Compound & Symmetry & Case & Theory & Remark & Result \\
\hline
Rh atom inserted into amorphous Al$_3$O$_3$N & - & charge +1, mean over cells' lowest sites & r²SCAN & a learned potential made the glass & Bader charge of Rh 0.05 e; total spin moment M$_{tot}$ 0.0 μ_B \\
Nb & Im$\bar{3}$m & Rh diffusion via vacancies, on Nb's site, paired with a vacancy of Nb & r²SCAN & - & Bader charge on Rh in the most stable configuration -1.60 e; magnetic moment of Rh in the lowest-energy state 0 μ_B; ΔV$_{rel}$ (ground state) -13.3 Å³; minimum Rh-Nb distance in the ground state 2.81 Å \\